First-principles data

According to r²SCAN+D3(BJ), HfNb₂O₄ in #141 (same cell size and shape as HfV₂O₄) has an electronic density of states near the Fermi level (within about 0.4 eV) of 0.260 states/eV per atom.